r2SCAN+rVV10 gives a bilayer of SnSSe (Se-Sn-S from the bottom) on HfSe2 with its upper layer shifted 5/6 of the cell's long diagonal from AbC CbA stacking (sites lettered from the bottom, anions in capitals, strained to a common lattice, AbC AcB is at 1/3) (remark: not checked against measurements) an energy relative to AbC AcB stacking of 49.22 meV per unit cell, an interlayer spacing between the facing atomic planes of 3.531 Å and an electrostatic potential step (vacuum above minus below) of -274.9 mV.
optB86b-vdW gives a bilayer of SnSSe (S-Sn-Se from the bottom) on SnSe2 midway between AbC AcB and AbC BaC stacking (sites lettered from the bottom, anions in capitals, strained to a common lattice) (remark: not checked against measurements; sensitive to the choice of valence shells) an energy relative to AbC AcB stacking of 20.25 meV per unit cell and an interlayer spacing between the facing atomic planes of 3.056 Å.
DFT-LDA predicts that an antiparallel heterostructure with MgCl2 as the upper layer and ZrS2 as the lower layer, at the midpoint of the AbC AcB to AbC BaC sliding path (stacking order: bottom → top, anions: uppercase, in-plane lattices: strained to match) (remark: not checked against measurements) has an energy relative to AbC AcB stacking of 16.12 meV per unit cell, an interlayer spacing between the facing atomic planes of 3.051 Å and an electrostatic potential step (vacuum above minus below) of 117.1 mV.
r2SCAN+rVV10 predicts that the PtSSe-on-PtS2 bilayer with the PtSSe layer ordered S-Pt-Se upward, in the intermediate stacking midway between AbC AcB and AbC BaC (stacking order: bottom → top, anions: uppercase, in-plane lattices: strained to match) (remark: not checked against measurements) has an energy relative to AbC AcB stacking of 25.10 meV per unit cell, an interlayer spacing between the facing atomic planes of 3.014 Å and an electrostatic potential step (vacuum above minus below) of 709.8 mV.
DFT-LDA gives antiparallel bilayer CdCl2 halfway between the AbC AcB and AbC BaC stackings (bottom-up stacking notation, uppercase anions) (remark: not checked against measurements) an energy relative to AbC AcB stacking of 12.14 meV per unit cell and an interlayer spacing between the facing atomic planes of 2.977 Å.